crystal; symmetry; system; functional; remark; result
C; Fd-3m; vacancy of C next to a vacancy of C, charge -1, spin 1/2, about Cs symmetry, nucleus: C with 4 C at 1.54 to 1.55 Å, 2.46 Å from the atom with the most spin, mean of 4 alike; r2SCAN on HSE06 geometries; may be spin-contaminated; spin-up minus spin-down electron count in the atom's Voronoi cell 0.029 electrons
alpha-alumina; R-3c; Al-site Mo (Mo_Al), charge +1, spin 1, about C1 symmetry, nucleus: Mo with 6 O at 1.94 to 2.05 Å, part of the defect and with the most spin; DD-PBE0 on HSE06 geometries; -; spin-up minus spin-down electron count in the atom's Voronoi cell 1.591 electrons
cubic yttrium oxide; -; Zr-Al pair (Zr_Y–Al_Y), charge 0, spin 1/2, on the Y site with 6 O at a mean 2.28 Å and the Y site with 6 O at a mean 2.28 Å, about C1 symmetry, nucleus: Zr with 6 O at 2.01 to 2.23 Å, part of the defect, 6.01 Å from the atom with the most spin; PBEsol on HSE06 geometries; -; spin-up minus spin-down electron count in the atom's Voronoi cell 0.001 electrons
zinc-blende gallium phosphide; F-43m; Ga-site Ti (Ti_Ga), charge 0, spin 1/2, about D2 symmetry, nucleus: Ga with 4 P at 2.36 Å, 3.87 Å from the atom with the most spin, mean of 4 alike; DD-PBE0 on HSE06 geometries; -; spin-up minus spin-down electron count in the atom's Voronoi cell 0.008 electrons
c-silicon; -; Mg at an interstitial site (Mg_i), charge +1, spin 1/2, about Td symmetry, nucleus: Si with 4 Si at 2.34 to 2.44 Å and 1 Mg at 2.50 Å, 2.5 Å from the atom with the most spin, mean of 4 alike; DFT-HSE06; "probably depends on the cell's size; sensitive to the k-mesh"; "spin-up minus spin-down electron count in the atom's Voronoi cell 0.016 electrons; atomic s spin population ρ_s (PAW sphere) 0.004 electrons; p-orbital spin population in the atom's PAW sphere -0.001 electrons; d-projected spin magnetization within the atom's PAW sphere 0.004 electrons"
4H-silicon carbide; -; P-Cl pair (P_Si–Cl_C), 4H polytype, charge -1, spin 1/2, on the hexagonal site of C and the quasi-cubic site of Si, about C1 symmetry, nucleus: Si with 4 C at 1.88 to 1.90 Å, 2.67 Å from the atom with the most spin; DD-PBE0 on HSE06 geometries; -; spin-up minus spin-down electron count in the atom's Voronoi cell 0.064 electrons
zinc-blende SiGe; F-43m; Ta on Si's site, an ordered alloy, charge -1, spin 1, about Td symmetry, nucleus: Ta with 4 Ge at 2.52 Å, part of the defect and with the most spin; DFT-HSE06; -; "spin-up minus spin-down electron count in the atom's Voronoi cell 1.414 electrons; atomic s spin population ρ_s (PAW sphere) 0.248 electrons; p-orbital spin population in the atom's PAW sphere -0.002 electrons; d-projected spin magnetization within the atom's PAW sphere 1.076 electrons; f-projected spin magnetization within the atom's PAW sphere -0.001 electrons"
ZrSiO4 (zirconium silicate); I41/amd; vacancy-vacancy pair (Vac_Si–Vac_O), charge -3, spin 1/2, about Cs symmetry, nucleus: Si with 4 O at 1.62 Å, 3.65 Å from the atom with the most spin; PBEsol on HSE06 geometries; -; spin-up minus spin-down electron count in the atom's Voronoi cell 0.005 electrons
hexagonal lanthanum oxide; -; Si-N pair (Si_La–N_O), charge -1, spin 1/2, on the O site with 4 La at a mean 2.39 Å, about C1 symmetry, nucleus: La with 7 O at 2.33 to 2.85 Å, 3.76 Å from the atom with the most spin; DFT-HSE06; "this charge is never the stable one; the cell is far too small for this state"; "spin-up minus spin-down electron count in the atom's Voronoi cell 0.118 electrons; atomic s spin population ρ_s (PAW sphere) 0.002 electrons; p-orbital spin population in the atom's PAW sphere 0.004 electrons; d-projected spin magnetization within the atom's PAW sphere 0.050 electrons; f-projected spin magnetization within the atom's PAW sphere 0.008 electrons"
monoclinic zirconia; -; Nb-Ge pair (Nb_Zr–Ge_Zr), charge 0, spin 1/2, about C1 symmetry, nucleus: Nb with 7 O at 1.94 to 2.30 Å, part of the defect, 3.88 Å from the atom with the most spin; DFT-HSE06; this charge is never the stable one; "spin-up minus spin-down electron count in the atom's Voronoi cell 0.015 electrons; d-projected spin magnetization within the atom's PAW sphere 0.015 electrons"
ordered Hf0.5Zr0.5O2; Pc; Y-F pair (Y_Hf–F_O), polar orthorhombic phase, Hf and Zr in alternate (001) planes, charge -1, spin 1/2, on the O site with 1 Hf and 2 Zr at a mean 2.11 Å, about C1 symmetry, nucleus: Hf with 7 O at 2.05 to 2.25 Å, 3.23 Å from the atom with the most spin; DFT-HSE06; this charge is never the stable one; "spin-up minus spin-down electron count in the atom's Voronoi cell 0.086 electrons; p-orbital spin population in the atom's PAW sphere 0.002 electrons; d-projected spin magnetization within the atom's PAW sphere 0.067 electrons"
hafnon (hafnium silicate); -; Hf-site Mn (Mn_Hf), charge 0, spin 3/2, about C2v symmetry, nucleus: Si with 4 O at 1.60 to 1.64 Å, 2.66 Å from the atom with the most spin; PBEsol on HSE06 geometries; -; spin-up minus spin-down electron count in the atom's Voronoi cell 0.004 electrons
HfO2 (hafnium oxide); Pca21; Ta-La pair (Ta_Hf–La_Hf), charge +1, spin 1/2, about C1 symmetry, nucleus: Ta with 7 O at 1.93 to 2.24 Å, part of the defect, 5.1 Å from the atom with the most spin; r2SCAN on HSE06 geometries; "a lower, rearranged state exists; the electron may be partly the host's own"; spin-up minus spin-down electron count in the atom's Voronoi cell 0.000 electrons
wurtzite ZnO; P63mc; Ag on Zn's site next to a vacancy of Zn, charge 0, spin 1/2, about Cs symmetry, nucleus: Ag with 4 O at 1.89 to 2.29 Å, part of the defect, 4.58 Å from the atom with the most spin; DFT-HSE06; -; spin-up minus spin-down electron count in the atom's Voronoi cell 0.000 electrons
diamond-cubic Ge; Fd-3m; Pt on Ge's site, at the measured lattice, charge -1, spin 1/2, about Cs symmetry, nucleus: Ge with 1 Pt at 2.39 Å and 3 Ge at 2.44 to 2.49 Å, 2.39 Å from the atom with the most spin, mean of 2 alike; DFT-HSE06; sensitive to the k-mesh; "spin-up minus spin-down electron count in the atom's Voronoi cell 0.121 electrons; atomic s spin population ρ_s (PAW sphere) 0.017 electrons; p-orbital spin population in the atom's PAW sphere 0.051 electrons; d-projected spin magnetization within the atom's PAW sphere 0.002 electrons"
zinc-blende indium phosphide; F-43m; Cd-C pair (Cd_In–C_P), charge -1, spin 1/2, about C3v symmetry, nucleus: Cd with 3 P at 2.56 Å and 1 C at 2.67 Å, part of the defect, 2.67 Å from the atom with the most spin; DFT-HSE06; -; "spin-up minus spin-down electron count in the atom's Voronoi cell 0.059 electrons; atomic s spin population ρ_s (PAW sphere) -0.004 electrons; p-orbital spin population in the atom's PAW sphere 0.030 electrons; d-projected spin magnetization within the atom's PAW sphere 0.010 electrons; f-projected spin magnetization within the atom's PAW sphere 0.001 electrons"